AsBiSe2Te (R3m, no. 160) was studied in PBE+D3(BJ) (remark: doubtful: the gap is so narrow that the bands may be inverted), where its electron band mass equals 0.14 m₀.
Within DFT-PBE, TiZrCa2O6 (P4/mmm, no. 123) (constrained to the Sr2ZrTiO6 lattice) (remark: doubtful) is found to have an electron band mass of 0.68 m₀.
MoSeTe (Pm, no. 6) was studied in PBE+D2 (remark: doubtful), where its electron band mass equals 0.60 m₀.
Zn2Cd2S3Se (P3m1, no. 156) was studied in DFT (LDA), where its electron band mass equals 0.10 m₀.